Relaxed structures from a DFT study of an O vacancy near the interface of orthorhombic Hf0.5Zr0.5O2(100) on amorphous Al2O3

They can include metastable forms and reference structures, such as a clean host or a free molecule. Learned potentials proposed many of the starting structures, and made any amorphous part.

A periodic cell (Al54Hf25O180Zr25, charge +1, net moment 1 μB), relaxed in HSE06:
284
Lattice="11.3069 0 0 0.0483 11.343 0 0 0 24.4208" pbc="T T T"
O 6.259 1.497 0.113
O 8.528 6.232 0.123
O 3.631 8.16 0.112
O 4.472 10.763 0.098
O 1.371 3.391 0.154
O 4.746 4.532 0.185
O 10.069 10.057 0.333
O 6.861 8.721 0.362
O 8.984 2.196 0.472
O 11.077 6.469 0.51
O 1.808 10.984 0.527
Zr 6.438 10.942 0.932
Zr 1.913 1.645 1.128
Zr 8.833 4.298 1.12
Zr 4.123 6.386 1.057
Zr 11.131 8.331 1.216
Hf 5.566 2.974 1.447
Hf 1.047 5.067 1.409
Hf 9.871 0.63 1.542
Hf 3.267 9.73 1.473
Hf 7.65 7.342 1.6
O 3.781 1.852 1.79
O 5.998 6.258 2.016
O 8.175 10.939 1.966
O 10.61 4.05 2.053
O 1.557 8.605 2.057
O 9.484 7.978 2.435
O 0.42 1.167 2.481
O 7.312 3.434 2.516
O 2.777 5.664 2.495
O 5.1 10.21 2.489
O 6.047 1.248 2.739
O 3.863 8.007 2.736
O 1.609 3.432 2.776
O 8.382 5.694 2.795
O 10.591 10.311 2.84
O 4.886 4.032 3.129
O 0.377 6.429 3.077
O 2.661 10.966 3.102
O 9.394 1.775 3.198
O 7.155 8.577 3.216
Zr 4.358 0.644 3.741
Zr 11.143 2.905 3.77
Zr 6.589 5.142 3.805
Zr 2.114 7.44 3.789
Zr 8.856 9.71 3.768
Hf 7.565 1.857 4.08
Hf 3.084 4.101 4.093
Hf 9.903 6.378 4.102
Hf 5.336 8.674 4.1
Hf 0.824 10.92 4.095
O 3.214 2.052 4.612
O 5.45 6.609 4.619
O 0.967 8.884 4.643
O 7.748 11.147 4.649
O 10.037 4.363 4.665
O 0.161 1.302 5.113
O 6.944 3.577 5.133
O 2.431 5.837 5.099
O 9.244 8.121 5.106
O 4.702 10.414 5.128
O 5.831 1.316 5.393
O 1.337 3.56 5.402
O 8.111 5.854 5.37
O 3.583 8.134 5.382
O 10.382 10.39 5.423
O 8.857 2.063 5.816
O 4.366 4.315 5.805
O 11.162 6.598 5.803
O 6.615 8.871 5.831
O 2.115 11.116 5.819
Zr 1.962 1.805 6.405
Zr 8.751 4.111 6.408
Zr 4.242 6.372 6.393
Zr 11.023 8.652 6.412
Zr 6.517 10.916 6.414
Hf 9.984 0.643 6.726
Hf 5.495 2.895 6.742
Hf 0.976 5.153 6.725
Hf 7.778 7.439 6.718
Hf 3.271 9.713 6.751
O 6.086 6.281 7.229
O 3.787 1.75 7.305
O 10.584 4.015 7.302
O 1.547 8.617 7.298
O 8.325 10.851 7.32
O 0.464 1.139 7.716
O 7.264 3.436 7.73
O 2.748 5.694 7.683
O 9.546 7.971 7.765
O 5.058 10.227 7.805
O 8.457 5.695 7.985
O 3.91 7.977 8.003
O 10.656 10.228 8.026
O 6.146 1.174 8.051
O 1.619 3.417 8.057
O 0.4 6.311 8.446
O 9.415 1.794 8.475
O 4.91 4.009 8.477
O 7.188 8.534 8.458
O 2.702 10.839 8.492
Zr 11.121 2.882 9.049
Zr 6.641 5.173 9.007
Zr 2.14 7.393 9.007
Zr 4.4 0.595 9.062
Zr 8.861 9.725 9.089
Hf 0.84 10.825 9.298
Hf 7.623 1.854 9.424
Hf 3.119 4.007 9.376
Hf 9.903 6.402 9.357
Hf 5.402 8.587 9.411
O 5.401 6.549 9.824
O 0.958 8.823 9.92
O 3.214 1.98 9.954
O 10.095 4.381 10.003
O 7.732 11.181 9.985
O 2.481 5.745 10.229
O 0.221 1.209 10.284
O 7.06 3.605 10.321
O 9.319 8.129 10.416
O 8.086 5.897 10.545
O 4.757 10.348 10.513
O 10.328 10.448 10.632
O 5.757 1.36 10.738
O 1.324 3.494 10.729
O 3.548 8.07 10.666
O 6.798 8.912 11.011
O 8.906 2.032 11.165
O 4.385 4.243 11.229
O 11.143 6.625 11.174
O 2.123 10.937 11.196
Zr 1.871 1.568 11.537
Zr 4.112 6.285 11.638
Zr 11.076 8.767 11.648
Zr 8.628 4.167 11.655
Zr 6.522 10.871 11.716
Hf 0.797 5.061 11.899
Hf 7.885 7.427 11.959
Hf 3.398 9.546 12.119
Hf 10.004 0.616 12.185
Hf 5.317 2.736 12.247
O 5.912 6.852 12.338
O 10.451 4.134 12.662
O 2.363 5.923 12.734
O 8.446 10.687 12.713
O 3.406 1.99 12.772
O 1.514 8.542 12.789
O 0.374 1.654 12.929
O 7.099 3.389 12.966
O 8.32 5.714 13.095
O 9.685 8.094 13.122
O 11.127 10.36 13.114
O 6.114 0.92 13.242
O 5.211 9.795 13.182
O 3.82 7.708 13.434
O 7.398 8.258 13.836
O 9.411 1.982 13.92
O 1.358 3.874 13.931
Al 5.633 7.81 13.888
O 2.88 10.439 13.911
Al 10.951 2.99 13.954
Al 2.116 7.162 14.048
O 4.413 3.807 14.146
Al 8.676 9.515 14.083
Al 2.887 2.914 14.201
Al 1.208 9.914 14.195
Al 7.895 2.727 14.379
O 0.317 6.375 14.462
Al 7.679 5.747 14.736
Al 10.187 7.364 14.725
O 5.931 6.091 14.794
Al 6.397 0.341 14.873
Al 4.216 9.938 15.02
Al 4.484 5.178 15.215
O 1.582 8.421 15.289
O 7.789 10.568 15.267
O 8.066 4.15 15.427
Al 0.956 4.969 15.411
O 2.762 5.812 15.375
O 10.034 9.057 15.399
O 6.97 1.834 15.542
O 5.28 8.523 15.492
O 2.374 2.094 15.561
O 10.786 3.885 15.595
O 0.792 10.97 15.644
O 8.934 6.597 15.724
O 5.072 11.296 15.837
Al 1.698 0.885 16.508
O 3.237 9.915 16.541
Al 11.02 9.965 16.582
Al 9.35 4.005 16.659
O 4.466 4.9 16.973
Al 6.134 8.135 16.992
Al 2.196 8.625 16.954
Al 8.222 10.308 16.956
Al 7.311 1.993 17.242
O 1.153 5.232 17.231
O 9.065 2.343 17.281
O 7.872 8.627 17.315
O 6.667 6.457 17.436
O 9.826 10.921 17.435
Al 2.917 5.654 17.479
Al 4.349 10.948 17.518
Al 8.562 6.874 17.616
O 0.506 1.401 17.733
O 7.302 0.282 17.776
O 3.067 7.373 17.791
O 0.69 9.142 17.808
O 2.823 0.628 17.866
O 5.347 9.363 17.944
O 6.44 3.214 18.027
Al 5.944 4.878 17.959
O 8.943 5.084 17.999
Al 10.146 1.228 18.155
O 10.296 7.131 18.282
Al 0.199 5.837 18.609
O 5.063 0.161 19.072
Al 1.666 1.093 19.168
O 3.092 5.334 19.303
Al 11.316 8.317 19.307
Al 6.931 0.025 19.494
O 1.184 6.988 19.506
Al 5.004 9.215 19.639
O 5.842 4.946 19.737
O 10.192 2.068 19.754
O 1.66 2.841 19.755
O 10.812 4.718 19.778
O 7.898 6.793 19.843
Al 3.032 7.244 19.76
O 3.216 9.2 19.844
O 4.955 7.468 19.932
O 0.555 11.184 19.938
Al 9.001 5.136 19.977
O 8.766 0.119 20.072
Al 3.054 3.861 20.234
O 9.794 8.885 20.166
O 6.814 1.572 20.331
O 4.443 2.793 20.278
O 8.124 3.662 20.314
Al 0.057 3.184 20.403
Al 6.282 3.31 20.364
O 6.485 9.923 20.39
O 2.765 0.552 20.526
Al 4.458 1.043 20.457
Al 6.24 6.448 20.472
Al 8.6 1.928 20.632
Al 10.29 10.583 20.615
Al 2.054 10.248 20.728
O 0.799 8.962 20.949
Al 8.864 7.678 21.191
O 9.291 5.977 21.605
O 2.956 7.187 21.811
O 2.532 4.277 21.939
O 5.022 0.25 21.976
O 0.2 2.776 22.123
Al 6.327 10.228 22.128
O 6.228 3.356 22.224
O 7.701 8.596 22.235
O 6.229 6.21 22.274
O 8.77 2.019 22.397
Al 0.317 8.091 22.384
O 2.743 10.111 22.424
O 10.363 10.62 22.372
O 0.45 6.331 22.451
O 5.226 8.869 22.515
Al 2.113 5.876 22.645
O 9.904 8.039 22.848
Al 3.529 8.552 22.804
Al 1.784 2.966 22.907
Al 3.643 0.129 23.105
Al 9.007 9.688 23.237
Al 5.985 4.741 23.302
Al 10.043 6.021 23.29
Al 6.422 7.762 23.263
O 2.735 1.596 23.392
Al 7.333 2.386 23.402
Al 10.189 2.487 23.428
O 7.508 10.788 23.377
O 9.995 4.256 23.783
O 0.831 8.925 23.821
Al 0.302 10.687 23.821
O 11.146 1.093 24.235
O 7.119 3.902 24.406
O 2.401 5.82 24.373

A periodic cell (Al54Hf25O180Zr25, charge +1, net moment 1 μB), relaxed in HSE06:
284
Lattice="11.3069 0 0 0.0483 11.343 0 0 0 24.4208" pbc="T T T"
O 7.044 3.868 0.027
O 6.2 1.518 0.117
O 8.54 6.064 0.119
O 3.584 8.158 0.119
O 4.461 10.778 0.105
O 1.352 3.412 0.17
O 4.662 4.507 0.223
O 8.908 2.139 0.449
O 10.092 10.086 0.409
O 11.037 6.454 0.493
O 1.816 10.989 0.498
Zr 6.354 11.107 1.049
Zr 1.886 1.667 1.136
Zr 8.81 4.234 1.127
Zr 4.08 6.387 1.066
Zr 11.116 8.289 1.25
Hf 1.016 5.076 1.403
Hf 5.529 3.013 1.479
Hf 7.62 7.272 1.493
Hf 3.238 9.737 1.47
Hf 9.862 0.627 1.566
O 3.759 1.846 1.805
O 8.142 10.938 1.929
O 5.97 6.187 2.006
O 10.595 4.044 2.06
O 1.542 8.629 2.072
O 9.437 7.962 2.413
O 0.41 1.157 2.5
O 7.285 3.417 2.548
O 2.758 5.68 2.496
O 5.062 10.236 2.488
O 6.028 1.224 2.724
O 3.854 8.011 2.73
O 1.593 3.442 2.782
O 8.36 5.69 2.772
O 10.53 10.327 2.893
O 0.349 6.475 3.046
O 7.082 8.58 3.07
O 2.635 10.963 3.114
O 9.373 1.793 3.197
O 4.862 4.018 3.163
Zr 8.789 9.676 3.738
Zr 4.31 0.647 3.765
Zr 11.129 2.909 3.783
Zr 6.583 5.153 3.812
Zr 2.103 7.457 3.796
Hf 7.553 1.867 4.105
Hf 3.058 4.109 4.111
Hf 9.874 6.382 4.085
Hf 5.324 8.669 4.095
Hf 0.792 10.921 4.119
O 3.186 2.06 4.622
O 5.439 6.619 4.616
O 7.725 11.145 4.624
O 10.015 4.366 4.66
O 0.957 8.888 4.652
O 0.136 1.309 5.128
O 2.407 5.848 5.098
O 9.219 8.122 5.083
O 4.689 10.412 5.125
O 6.925 3.584 5.15
O 5.813 1.321 5.39
O 1.318 3.568 5.409
O 8.097 5.857 5.36
O 3.572 8.137 5.381
O 10.382 10.386 5.457
O 8.835 2.059 5.818
O 4.342 4.321 5.818
O 11.139 6.598 5.789
O 6.635 8.876 5.778
O 2.108 11.127 5.822
Zr 1.945 1.813 6.426
Zr 8.738 4.116 6.416
Zr 4.228 6.376 6.403
Zr 11.01 8.65 6.422
Zr 6.506 10.92 6.412
Hf 9.973 0.639 6.74
Hf 0.956 5.164 6.731
Hf 7.768 7.441 6.719
Hf 5.482 2.902 6.756
Hf 3.257 9.718 6.758
O 6.076 6.287 7.226
O 3.776 1.755 7.306
O 10.572 4.015 7.3
O 1.533 8.625 7.302
O 8.307 10.854 7.316
O 0.455 1.136 7.726
O 7.256 3.44 7.739
O 2.733 5.701 7.682
O 9.531 7.972 7.759
O 5.052 10.229 7.793
O 8.447 5.7 7.98
O 3.9 7.981 8.004
O 10.638 10.23 8.046
O 6.134 1.18 8.056
O 1.607 3.422 8.064
O 0.388 6.323 8.441
O 7.172 8.543 8.438
O 9.406 1.796 8.478
O 4.901 4.017 8.481
O 2.696 10.84 8.495
Zr 6.638 5.174 9.016
Zr 2.136 7.397 9.017
Zr 4.396 0.593 9.072
Zr 11.111 2.882 9.062
Zr 8.847 9.725 9.104
Hf 0.832 10.824 9.311
Hf 7.617 1.856 9.439
Hf 3.111 4.007 9.386
Hf 9.897 6.401 9.367
Hf 5.398 8.591 9.419
O 5.399 6.552 9.823
O 0.957 8.823 9.928
O 3.213 1.982 9.954
O 10.082 4.381 9.996
O 7.73 11.185 9.989
O 2.477 5.748 10.232
O 0.221 1.212 10.289
O 7.048 3.609 10.332
O 9.32 8.129 10.417
O 8.082 5.9 10.545
O 4.76 10.349 10.507
O 10.327 10.446 10.642
O 1.323 3.497 10.735
O 3.55 8.073 10.669
O 5.754 1.357 10.754
O 6.806 8.914 10.999
O 8.905 2.032 11.166
O 4.381 4.245 11.236
O 11.142 6.619 11.176
O 2.127 10.942 11.197
Zr 1.874 1.569 11.545
Zr 4.119 6.291 11.644
Zr 8.626 4.172 11.668
Zr 11.076 8.764 11.665
Zr 6.521 10.87 11.739
Hf 0.809 5.064 11.915
Hf 7.89 7.431 11.972
Hf 3.4 9.551 12.13
Hf 10 0.612 12.197
Hf 5.326 2.744 12.258
O 5.917 6.855 12.339
O 10.454 4.128 12.659
O 2.377 5.939 12.734
O 8.451 10.679 12.719
O 3.418 1.982 12.774
O 1.521 8.543 12.796
O 0.379 1.643 12.932
O 7.107 3.394 12.971
O 8.318 5.718 13.097
O 9.694 8.087 13.132
O 11.135 10.36 13.116
O 5.209 9.827 13.17
O 6.156 0.936 13.264
O 3.836 7.721 13.443
O 7.395 8.277 13.828
O 9.412 1.971 13.915
Al 10.964 2.979 13.943
O 1.381 3.877 13.893
Al 5.646 7.782 13.912
O 2.884 10.439 13.92
Al 2.135 7.162 14.061
Al 8.684 9.515 14.102
Al 2.901 2.914 14.199
O 4.436 3.791 14.16
Al 1.213 9.912 14.207
Al 7.893 2.712 14.383
O 0.338 6.365 14.468
Al 10.204 7.359 14.749
Al 7.705 5.741 14.759
O 5.949 6.079 14.789
Al 6.412 0.36 14.905
Al 4.232 9.941 15.026
Al 4.518 5.156 15.245
O 1.599 8.418 15.297
O 7.803 10.581 15.284
O 8.113 4.136 15.409
Al 0.993 4.953 15.406
O 2.795 5.799 15.37
O 10.059 9.063 15.394
O 5.307 8.531 15.5
O 6.955 1.864 15.578
O 2.356 2.12 15.564
O 10.839 3.846 15.574
O 0.8 10.974 15.646
O 8.94 6.608 15.725
O 5.074 11.307 15.841
Al 1.687 0.903 16.509
O 3.265 9.906 16.548
Al 9.405 3.957 16.624
Al 11.033 9.964 16.592
O 4.495 4.901 17.006
Al 6.164 8.145 17.009
Al 2.22 8.624 16.961
Al 8.226 10.317 16.981
O 1.194 5.21 17.224
Al 7.302 2.029 17.285
O 9.069 2.32 17.278
O 7.889 8.637 17.338
O 6.678 6.456 17.414
O 9.835 10.911 17.443
Al 2.943 5.654 17.489
Al 4.352 10.962 17.525
O 0.497 1.404 17.738
Al 8.581 6.846 17.706
O 7.307 0.301 17.79
O 3.098 7.374 17.793
O 0.732 9.171 17.814
O 2.809 0.624 17.859
O 9.073 5.033 17.946
O 5.38 9.386 17.97
O 6.451 3.259 18.11
Al 5.947 4.942 18.058
Al 10.139 1.208 18.17
O 10.373 7.144 18.21
Al 0.221 5.83 18.583
O 5.058 0.23 19.051
Al 1.653 1.083 19.168
O 3.131 5.342 19.31
Al 0.04 8.313 19.28
Al 6.909 0.035 19.503
O 1.212 6.98 19.501
O 8.097 6.665 19.608
Al 5.012 9.191 19.655
O 10.201 2.045 19.763
O 1.675 2.833 19.761
O 10.865 4.706 19.773
O 5.959 5.037 19.845
Al 3.066 7.233 19.777
Al 9.044 5.061 19.906
O 3.226 9.198 19.867
O 4.989 7.463 19.959
O 0.541 11.178 19.956
O 8.763 0.093 20.073
O 9.809 8.866 20.119
Al 3.044 3.884 20.249
O 6.807 1.567 20.349
O 4.449 2.845 20.288
O 8.163 3.612 20.3
Al 4.43 1.092 20.441
Al 0.067 3.163 20.397
Al 6.318 3.332 20.352
O 2.753 0.548 20.518
O 6.4 10.004 20.474
Al 8.602 1.888 20.635
Al 6.359 6.579 20.64
Al 2.042 10.243 20.731
Al 10.278 10.553 20.653
Al 8.897 7.574 21.049
O 0.782 8.961 20.957
O 9.283 5.883 21.58
O 7.294 7.865 21.633
O 2.955 7.202 21.813
O 2.476 4.32 21.943
O 4.912 0.364 22.019
O 0.196 2.75 22.121
O 6.254 3.271 22.232
Al 6.147 10.39 22.169
O 8.775 1.978 22.396
Al 0.158 8.154 22.373
O 2.717 10.104 22.44
O 10.354 10.608 22.424
O 5.867 6.095 22.451
O 0.37 6.396 22.456
Al 2.047 5.936 22.633
O 9.69 8.121 22.716
O 5.25 8.932 22.664
Al 3.536 8.556 22.805
Al 1.757 3.005 22.917
Al 3.551 0.148 23.147
Al 6.459 7.682 23.172
Al 5.863 4.591 23.309
Al 9.994 5.913 23.262
O 7.474 10.768 23.253
O 2.688 1.632 23.425
Al 7.362 2.356 23.43
Al 10.186 2.434 23.407
Al 8.934 9.673 23.453
O 10.005 4.176 23.795
O 0.727 8.899 23.837
Al 0.275 10.683 23.836
O 11.138 1.104 24.278
O 2.356 5.843 24.366
O 7.583 8.594 24.356

A periodic cell (Al54Hf25O180Zr25), relaxed in HSE06:
284
Lattice="11.3069 0 0 0.0483 11.343 0 0 0 24.4208" pbc="T T T"
O 7.066 3.852 0.007
O 8.576 6.132 0.114
O 3.53 8.177 0.106
O 4.522 10.743 0.074
O 6.343 1.409 0.173
O 1.376 3.438 0.168
O 4.669 4.453 0.254
O 7.655 9.095 0.377
O 10.146 10.18 0.431
O 8.983 2.173 0.456
O 11.069 6.488 0.503
O 1.885 11.018 0.48
Zr 6.513 10.868 0.947
Zr 4.138 6.394 1.016
Zr 1.917 1.698 1.13
Zr 8.828 4.273 1.127
Zr 11.13 8.325 1.272
Hf 1.051 5.111 1.397
Hf 7.555 7.323 1.393
Hf 5.585 2.929 1.49
Hf 3.292 9.753 1.473
Hf 9.918 0.68 1.597
O 3.785 1.824 1.797
O 5.952 6.23 2.041
O 10.619 4.079 2.056
O 1.563 8.662 2.075
O 8.187 11.116 2.061
O 9.475 7.977 2.43
O 0.467 1.175 2.511
O 7.339 3.423 2.531
O 2.793 5.7 2.478
O 5.139 10.225 2.462
O 8.356 5.73 2.743
O 3.882 8.032 2.723
O 6.024 1.286 2.82
O 1.629 3.462 2.772
O 10.577 10.341 2.902
O 4.902 4.014 3.148
O 0.38 6.492 3.053
O 7.126 8.576 3.107
O 2.679 10.949 3.123
O 9.441 1.849 3.235
Zr 8.82 9.691 3.725
Zr 4.347 0.649 3.771
Zr 11.169 2.944 3.79
Zr 6.606 5.164 3.782
Zr 2.136 7.468 3.778
Hf 7.588 1.851 4.091
Hf 3.104 4.123 4.088
Hf 9.874 6.417 4.053
Hf 5.36 8.667 4.087
Hf 0.835 10.929 4.121
O 3.221 2.073 4.623
O 5.458 6.617 4.626
O 10.044 4.396 4.657
O 0.992 8.897 4.662
O 7.77 11.142 4.677
O 0.177 1.324 5.13
O 6.956 3.58 5.132
O 2.439 5.855 5.084
O 9.241 8.141 5.094
O 4.725 10.408 5.123
O 8.114 5.871 5.348
O 5.847 1.312 5.432
O 1.347 3.583 5.403
O 3.594 8.142 5.382
O 10.421 10.399 5.463
O 8.869 2.072 5.836
O 4.368 4.325 5.817
O 11.158 6.613 5.784
O 6.645 8.871 5.802
O 2.147 11.139 5.828
Zr 1.97 1.827 6.416
Zr 8.756 4.122 6.394
Zr 4.249 6.379 6.392
Zr 11.033 8.654 6.414
Zr 6.534 10.916 6.421
Hf 9.998 0.646 6.735
Hf 5.508 2.903 6.744
Hf 0.968 5.177 6.712
Hf 7.789 7.444 6.714
Hf 3.283 9.717 6.751
O 6.096 6.288 7.231
O 3.794 1.764 7.319
O 10.591 4.02 7.298
O 1.555 8.631 7.309
O 8.335 10.863 7.34
O 0.477 1.142 7.725
O 7.273 3.445 7.73
O 2.741 5.71 7.669
O 9.548 7.977 7.764
O 5.066 10.23 7.802
O 8.467 5.699 7.977
O 3.92 7.979 8.005
O 10.661 10.23 8.048
O 6.152 1.18 8.072
O 1.626 3.425 8.059
O 0.4 6.324 8.442
O 7.19 8.545 8.449
O 9.427 1.798 8.49
O 4.917 4.021 8.484
O 2.713 10.838 8.501
Zr 6.652 5.174 9.005
Zr 2.15 7.395 9.007
Zr 4.409 0.595 9.069
Zr 11.129 2.886 9.051
Zr 8.868 9.727 9.097
Hf 0.851 10.82 9.306
Hf 7.634 1.85 9.433
Hf 3.127 4.001 9.377
Hf 9.908 6.4 9.361
Hf 5.41 8.587 9.415
O 5.41 6.549 9.825
O 0.965 8.818 9.931
O 3.222 1.981 9.963
O 10.1 4.38 10.006
O 7.739 11.179 10
O 2.496 5.742 10.22
O 0.23 1.207 10.284
O 7.068 3.604 10.32
O 9.323 8.124 10.418
O 8.091 5.894 10.545
O 4.765 10.344 10.513
O 10.333 10.442 10.642
O 1.328 3.494 10.732
O 3.554 8.069 10.668
O 5.758 1.356 10.757
O 6.803 8.905 11.011
O 8.909 2.026 11.177
O 4.389 4.236 11.244
O 11.146 6.615 11.178
O 2.132 10.935 11.202
Zr 1.874 1.564 11.54
Zr 4.116 6.281 11.639
Zr 8.625 4.163 11.664
Zr 11.076 8.756 11.657
Zr 6.522 10.863 11.731
Hf 0.795 5.05 11.913
Hf 7.886 7.419 11.969
Hf 3.402 9.541 12.128
Hf 10.002 0.603 12.194
Hf 5.316 2.727 12.265
O 5.912 6.843 12.339
O 10.447 4.117 12.668
O 2.365 5.926 12.726
O 8.45 10.674 12.722
O 3.408 1.972 12.784
O 1.517 8.531 12.794
O 0.379 1.637 12.93
O 7.102 3.375 12.972
O 8.309 5.702 13.102
O 9.683 8.075 13.123
O 11.132 10.348 13.113
O 5.205 9.804 13.179
O 6.13 0.915 13.258
O 3.826 7.702 13.438
O 7.388 8.261 13.828
O 9.415 1.953 13.92
O 1.366 3.873 13.899
Al 5.637 7.777 13.905
O 2.876 10.425 13.92
Al 10.959 2.966 13.951
Al 2.121 7.15 14.054
Al 8.672 9.501 14.095
Al 2.881 2.902 14.206
O 4.417 3.776 14.172
Al 1.205 9.898 14.203
Al 7.897 2.697 14.38
O 0.316 6.355 14.463
Al 10.178 7.342 14.74
Al 7.692 5.716 14.764
O 5.935 6.061 14.785
Al 6.393 0.333 14.894
Al 4.213 9.925 15.032
Al 4.494 5.153 15.238
O 1.582 8.407 15.293
O 7.777 10.55 15.275
O 8.11 4.112 15.421
Al 0.967 4.948 15.408
O 2.771 5.795 15.365
O 10.036 9.045 15.386
O 5.281 8.509 15.5
O 6.964 1.828 15.558
O 2.31 2.108 15.56
O 10.822 3.83 15.587
O 0.776 10.957 15.64
O 8.92 6.594 15.726
O 5.054 11.296 15.838
Al 1.641 0.893 16.511
O 3.234 9.904 16.548
Al 11.003 9.952 16.582
Al 9.392 3.919 16.656
O 4.46 4.892 16.996
Al 6.129 8.121 17.012
Al 2.185 8.623 16.962
Al 8.197 10.284 16.971
O 1.162 5.224 17.223
Al 7.298 1.988 17.266
O 9.057 2.281 17.316
O 7.852 8.61 17.339
O 6.656 6.429 17.402
O 9.8 10.876 17.433
Al 2.916 5.657 17.488
Al 4.325 10.958 17.525
O 0.444 1.375 17.741
Al 8.543 6.83 17.713
O 7.266 0.263 17.769
O 2.784 0.633 17.85
O 3.065 7.376 17.787
O 0.692 9.159 17.813
O 6.432 3.225 18.041
Al 5.931 4.896 18.018
O 9.056 5.023 17.962
O 5.341 9.373 17.956
O 10.323 7.149 18.226
Al 10.094 1.142 18.256
Al 0.188 5.843 18.584
O 5.035 0.209 19.062
Al 1.618 1.103 19.151
O 3.094 5.349 19.303
Al 11.288 8.315 19.292
Al 6.897 0.026 19.488
O 1.176 7 19.495
O 8.036 6.667 19.634
Al 4.987 9.175 19.643
O 1.665 2.855 19.735
O 10.205 2.1 19.786
O 10.849 4.739 19.796
O 5.922 4.981 19.788
Al 3.026 7.242 19.774
Al 9.025 5.085 19.938
O 4.948 7.442 19.912
O 3.198 9.211 19.866
O 0.502 11.191 19.93
O 8.818 0.134 19.979
Al 3.039 3.893 20.243
O 9.744 8.858 20.169
O 6.833 1.562 20.319
O 4.431 2.828 20.298
O 8.134 3.64 20.335
Al 4.384 1.073 20.44
Al 0.077 3.202 20.411
Al 6.297 3.31 20.385
O 6.431 9.949 20.422
O 2.707 0.564 20.497
Al 8.611 1.918 20.639
Al 6.282 6.516 20.608
Al 2.003 10.264 20.716
Al 10.272 10.547 20.67
O 0.722 8.994 20.946
Al 8.792 7.586 21.113
O 9.274 5.918 21.599
O 7.178 7.735 21.74
O 2.888 7.237 21.784
O 2.454 4.348 21.921
O 4.888 0.302 21.978
O 0.221 2.778 22.126
Al 6.112 10.302 22.115
O 6.237 3.177 22.255
O 5.647 5.917 22.289
O 8.808 1.978 22.402
Al 0.081 8.21 22.38
O 2.641 10.157 22.438
O 10.376 10.64 22.434
O 0.333 6.454 22.457
Al 2.01 5.964 22.618
O 5.136 8.887 22.563
O 9.607 8.183 22.773
Al 3.42 8.591 22.803
Al 1.784 3.027 22.921
O 7.484 10.747 23.088
Al 3.56 0.146 23.17
Al 6.135 7.454 23.162
Al 5.819 4.519 23.305
Al 9.997 5.941 23.277
O 2.747 1.669 23.41
Al 10.219 2.463 23.417
Al 7.394 2.316 23.45
Al 8.942 9.755 23.515
O 10.019 4.211 23.787
O 0.715 8.926 23.83
Al 0.323 10.726 23.839
O 11.209 1.148 24.275
O 2.372 5.848 24.334
